DFT results

Within DFT-r2SCAN, a sheet of WReSeS3 (-2% uniaxial strain along a shortest lattice vector) is found to have a lateral strain ε_lat (in-plane) of 0.478 %.